Simulation summary

Calculations on cubic Laves phase LuAl2 in Fd-3m with GGA-PBEsol yield a DOS near E_F (about ±0.4 eV) of 0.503 states/eV per atom.
With GGA-PBE, we obtain for Al1 As1 Au1 Br1(010) in Cc, monoclinic (d_slab = 18.2 Å) an E_vac − E_CBM of 3.58 eV.
Calculations on GaAlO3 in R3c with SevenNet-l3i5+D3(BJ) (machine-learned potential) yield an atomic volume of 9.2 Å^3/atom.
Calculations on zirconium digermanide in P21/m, monoclinic with r²SCAN yield a computed band gap of 0.00 eV. When ZrGe2 (oC12 (ZrSi2), Cmcm) is measured, the band gap is 0 eV (a metal, no gap).
Calculations on the (110) surface of GeSe2 in I-42d (12.8 Å film) with GGA-PBE yield an E_vac − E_CBM of 4.67 eV.
With r²SCAN, we obtain for Li_Ag^{0} in Ag1 Bi2 Cu1 Li4 in R3m, rhombohedral (32-site supercell, all Δμ = 0 relative to the elemental phases) a ΔE_f of -0.88 eV.
With PBE+D4, we obtain for ordered Ga0.8Al0.2P(100) in Imm2, orthorhombic (d_slab = 7.8 Å) (remark: doubtful: it includes the strain energy of another functional's geometry) a surface energy of 1.11 J m-2.
With GGA-PBE, we obtain for Na2 Nb1 O6 Ta1 in R3, rhombohedral a conduction-band effective mass of 0.72 m_0.
Calculations on Pd substituting for Co in CoCuGe2 in Pmn21 (12.5% Pd) with r²SCAN yield a DOS near E_F (about ±0.4 eV) of 0.392 states/eV per atom.
With LDA, we obtain for zincblende aluminum phosphide(110) (d_slab = 7.8 Å) an E_vac − E_VBM of 5.93 eV.
With GGA-PBE, we obtain for a neutral Li vacancy (10-fold site) in Li2Zn2PAs in R3m (under +1.2% of biaxial strain in the (0001) plane ({111} on the underlying cubic axes), 24-atom cell) an average displacement of first-nearest-neighbor atoms away from the defect site of -0.051 Å and a largest host-atom relaxation distance of 0.110 Å.
Calculations on ordered Na0.75Li0.25H in Pm-3m, cubic with vdW-DF-cx (remark: doubtful: the cell and its end members may not have kept one structure) yield an excess enthalpy over a mechanical mixture of Fm-3m NaH and Fm-3m LiH of 40.35 meV/atom.
With GGA-PBE, we obtain for a neutral Ge-on-Si antisite (site 2 of 6) in SiGe in P1 (36-atom cell) a computed widest DOS gap near the Fermi level E_F of 0.509 eV and a computed HOMO-LUMO gap of 0.509 eV. In experiments on Si0.5Ge0.5 (alloy, amorphous), the optical gap is 1.43 eV (film, hydrogenated a-Si,Ge:H, about 50 at.% Ge, magnetron sputtered, Tauc plot).
With GGA-PBEsol, we obtain for a (110) surface slab of strontium fluoride (≈8 Å thick, Sr → Pb substitution at the outermost Sr sites) an E_vac − E_VBM of 6.17 eV.
With GGA-PBEsol, we obtain for Co1 In2 Li3 O6 in C2/m, monoclinic an atomic volume of 10.0 Å^3/atom.
With GGA-PBEsol, we obtain for Al1 As2 In4 P3 in Cm, monoclinic a computed widest DOS gap near the Fermi level E_F of 0.350 eV and a computed HOMO-LUMO gap of 0.350 eV.
With HSE06@PBE, we obtain for a sheet of Li3AlGa2S6 in C2 (3 layers) an E_vac − E_CBM of 4.32 eV.
Calculations on Hf2 O8 Ti1 Zr1 in C222, orthorhombic with r²SCAN yield a mean bond length at the Zr site for 6-fold coordination of 2.092 Å.
Calculations on indium sulfide in R-3c, rhombohedral with r2SCAN+rVV10 yield a computed band gap of 0.83 eV. In the lab, In2S3 (I41/amd) shows a band gap of 2.1 eV.
Calculations on CuPt-ordered In0.5Ga0.5Sb in R3m, rhombohedral with SevenNet-l3i5 (machine-learned potential) yield a C44 of 12.58 GPa, a Poisson's ratio (Voigt–Reuss–Hill average) of 0.303, a polycrystalline P-wave velocity of 3.106 km/s, a transverse elastic wave velocity in the polycrystal of 1.650 km/s and a Debye temperature Θ_D from the average sound velocity of 170.6 K.
With GGA-PBEsol, we obtain for a (001) film of AuO2 (about 7 Å thick) a vacuum work function of 6.47 eV.
Calculations on L21 MnNi2Ge(110) (d_slab = 8.1 Å) with GGA-PBEsol yield an average nearest-neighbor distance ⟨d_NN⟩ of 2.434 Å, a vertical distance between the film's topmost and bottommost nuclei of 6.367 Å and a separation of the closest pair of atoms of 2.391 Å.
Calculations on Pb1 Se2 Ta1(11-20) in P-6m2, hexagonal (d_slab = 6.8 Å) with GGA-PBE (remark: doubtful) yield a DOS near E_F (about ±0.2 eV) of 0.301 states/eV per atom.
With HSE, we obtain for Cd_In (next to 3 As and 1 Sb) in Al1 As1 In2 Sb2 in P3m1, trigonal (25% Cd doping) a computed HOMO-LUMO gap of 0.000 eV.
Calculations on baddeleyite-type hafnium oxide(010) (d_slab = 10.4 Å) with PBE0@PBE yield a computed band gap of 4.05 eV. In the lab, bulk HfO2 (monoclinic, P21/c) shows a band gap of 5.7 eV.
Calculations on V_Hg^{0} in Cs1 F3 Hg1 in P4/mmm, tetragonal (-1.2% biaxial strain in the (001) plane, 30-atom supercell) with HSE (remark: doubtful: the moment doesn't fit the electron count, so bands are partly filled on this k-mesh) yield a computed widest DOS gap near the Fermi level E_F of 2.820 eV, a computed HOMO-LUMO gap of 0.000 eV, a total spin magnetic moment of the cell of 1 Bohr magnetons and a maximum spin magnetic moment on a single atom of 0.173 Bohr magnetons.
With r²SCAN, we obtain for Cl_Se in Se1 Sn1 Ti1 in P3m1, trigonal (sublattice concentration 1/9) a DOS near E_F (about ±0.4 eV) of 0.701 states/eV per atom.
Calculations on Ag1 Mg2 Sn2 in I41/amd, tetragonal with GGA-PBEsol yield an atomic volume of 23.1 Å^3/atom.
With GGA-PBE, we obtain for V_O^{0} (next to 1 Cd and 3 Zn) in ordered Cd0.5Zn0.5O in P3m1, trigonal (36-atom supercell) an average displacement of first-nearest-neighbor atoms away from the defect site of 0.023 Å and a largest host-atom relaxation distance of 0.453 Å.
Calculations on Co1 P1 W1(010) in Pnma, orthorhombic (d_slab = 3.8 Å) with GGA-PBEsol yield a vacuum work function of 4.63 eV.
With r²SCAN, we obtain for N substituting for O (next to 1 W) in tetragonal WO3 in P4/ncc (8.33% N) a unit-cell parameter a of 5.269 Å and a ΔV/V (per-atom volumes) of 1.104 %.
Calculations on C_N (site 1 of 4) in ordered Ga0.75Al0.25N in P3m1, trigonal (sublattice concentration 1/16) with LDA yield a ΔE_sub of 5.02 eV.